Calculated properties

LaNi4Sn [Cmmm, No. 65] by r2SCAN meta-GGA → unscreened free-electron (Drude) plasma energy 4.13 eV, lowest principal unscreened plasma frequency 3.67 eV, lowest volume plasmon energy Ep 14.04 eV, quasi-static Q_LSPR (−ε1/ε2) at 633 nm 0.52, total solar absorptance of an opaque surface 36 %, visible light transmittance of a 10 nm film 30 %
Ba5Ga2Al3Pb [P-6m2] by r2SCAN meta-GGA → unscreened free-electron (Drude) plasma energy 2.16 eV, lowest principal unscreened plasma frequency 1.71 eV, lowest volume plasmon energy Ep 9.77 eV, total solar absorptance of an opaque surface 49 %, visible light transmittance of a 10 nm film 26 %, width of the hyperbolic region 0.00 eV